ωB97M-V/SMD//B3LYP-D4 predicts that the third transition state in the aqueous cleavage of the B-N bond of B(NH2)2-NHB(NH2)2 (a cluster model of boron nitride) by HF2⁻ (3 further explicit waters, etchant at 1 mol/L, associative path; at this point: H transfer) has a WBI of the B–N bond to the leaving group of 0.66, an IAO partial charge of the central B of 0.85 e and an IAO partial charge of the leaving nitrogen atom of -0.72 e.

ωB97M-V/SMD//B3LYP-D4 predicts that the second intermediate in the aqueous cleavage of the B-N bond of B(NH2)(OH)-NHB(NH2)2 (a cluster model of boron nitride) by H3PO4 (3 further explicit waters, etchant at 1 mol/L, associative path; at this point: adduct) has a WBI of the B–N bond to the leaving group of 0.64, an IAO partial charge of the central B of 0.83 e and an IAO partial charge of the leaving nitrogen atom of -0.71 e.